First-principles data

r²SCAN run on Rb2GeAs2 (space group Ibam) finished: a-axis length = 7.326 angstrom, unit-cell parameter b = 13.96 angstrom, lattice parameter c = 6.608 angstrom
PBEsol run on ordered PbSe0.75Te0.25 (space group P4/mmm), substitutional bismuth impurity at the tellurium site, 1 of 4 replaced (remark: doubtful: the moment doesn't fit the electron count, so bands are partly filled on this k-mesh) finished: total spin moment m_s of the cell = 0.555 Bohr magnetons, largest on-site spin moment = 0.090 Bohr magnetons